Compound & Symmetry & Theory & Result \\
\hline
Ba2AuSi3 & Fmmm, #69 & r2SCAN & solar absorptance at zero transmittance 58 %; visible light transmission (VLT) through a 10 nm film 32 %; width of the hyperbolic region 0.00 eV; mean imaginary dielectric constant ε₂ due to interband transitions at wavelengths of 800 to 2500 nm 16 \\
BiPt3O8 & P63mc, #186 & r2SCAN & solar absorptance at zero transmittance 77 %; visible light transmission (VLT) through a 10 nm film 75 %; width of the hyperbolic region 0.09 eV; mean imaginary dielectric constant ε₂ due to interband transitions at wavelengths of 800 to 2500 nm 3.1 \\
TmAuGe & P63mc, #186 & r2SCAN & solar absorptance at zero transmittance 49 %; visible light transmission (VLT) through a 10 nm film 13 %; width of the hyperbolic region 0.00 eV; mean imaginary dielectric constant ε₂ due to interband transitions at wavelengths of 800 to 2500 nm 14 \\
Ag2HgGeTe2Se2 & Fmm2, #42 & r²SCAN+rVV10 & solar absorptance at zero transmittance 68 %; visible light transmission (VLT) through a 10 nm film 53 %; width of the hyperbolic region 0.00 eV; mean imaginary dielectric constant ε₂ due to interband transitions at wavelengths of 800 to 2500 nm 5.2 \\
Ba3Cu2Zn2Sb4 & P-3m1, #164 & r²SCAN+rVV10 & solar absorptance at zero transmittance 59 %; visible light transmission (VLT) through a 10 nm film 29 %; width of the hyperbolic region 0.00 eV; mean imaginary dielectric constant ε₂ due to interband transitions at wavelengths of 800 to 2500 nm 1.4 \\
Ba3Zn2Bi2Sb2 & C2/m, #12 & r²SCAN+rVV10 & solar absorptance at zero transmittance 61 %; visible light transmission (VLT) through a 10 nm film 27 %; width of the hyperbolic region 0.14 eV; mean imaginary dielectric constant ε₂ due to interband transitions at wavelengths of 800 to 2500 nm 3.2 \\
Bi2Sn5S8 & P-3m1, #164 & r²SCAN+rVV10 & solar absorptance at zero transmittance 50 %; visible light transmission (VLT) through a 10 nm film 18 %; width of the hyperbolic region 0.00 eV; mean imaginary dielectric constant ε₂ due to interband transitions at wavelengths of 800 to 2500 nm 11 \\
ZrNiIrIn & F-43m, #216 & r2SCAN & solar absorptance at zero transmittance 48 %; visible light transmission (VLT) through a 10 nm film 30 %; mean imaginary dielectric constant ε₂ due to interband transitions at wavelengths of 800 to 2500 nm 50 \\
SrP3 & C2/m & r2SCAN & solar absorptance at zero transmittance 67 %; visible light transmission (VLT) through a 10 nm film 48 %; width of the hyperbolic region 0.00 eV; mean imaginary dielectric constant ε₂ due to interband transitions at wavelengths of 800 to 2500 nm 1.3 \\
Ba2AuGeSi2 & Fmmm, #69 & r2SCAN & solar absorptance at zero transmittance 57 %; visible light transmission (VLT) through a 10 nm film 32 %; width of the hyperbolic region 0.00 eV; mean imaginary dielectric constant ε₂ due to interband transitions at wavelengths of 800 to 2500 nm 18 \\
DyPtBi & F-43m & r2SCAN & solar absorptance at zero transmittance 54 %; visible light transmission (VLT) through a 10 nm film 19 %; mean imaginary dielectric constant ε₂ due to interband transitions at wavelengths of 800 to 2500 nm 11 \\
Ca5Ge2Si & I4/mcm, #140 & r2SCAN & solar absorptance at zero transmittance 57 %; visible light transmission (VLT) through a 10 nm film 22 %; width of the hyperbolic region 0.00 eV; mean imaginary dielectric constant ε₂ due to interband transitions at wavelengths of 800 to 2500 nm 5.9 \\
CaPdTe & P63mc, #186 & r2SCAN & solar absorptance at zero transmittance 62 %; visible light transmission (VLT) through a 10 nm film 27 %; width of the hyperbolic region 0.00 eV; mean imaginary dielectric constant ε₂ due to interband transitions at wavelengths of 800 to 2500 nm 3.0 \\
Mn4GeSiC2 & P-6m2 & r2SCAN & solar absorptance at zero transmittance 45 %; visible light transmission (VLT) through a 10 nm film 20 %; width of the hyperbolic region 0.00 eV; mean imaginary dielectric constant ε₂ due to interband transitions at wavelengths of 800 to 2500 nm 29 \\
Y6C3OS2 & C2/m & r2SCAN & solar absorptance at zero transmittance 68 %; visible light transmission (VLT) through a 10 nm film 49 %; width of the hyperbolic region 0.00 eV; mean imaginary dielectric constant ε₂ due to interband transitions at wavelengths of 800 to 2500 nm 7.4 \\
NiZr2Se4 & Cm, #8 & r2SCAN & solar absorptance at zero transmittance 60 %; visible light transmission (VLT) through a 10 nm film 40 %; width of the hyperbolic region 0.00 eV; mean imaginary dielectric constant ε₂ due to interband transitions at wavelengths of 800 to 2500 nm 13 \\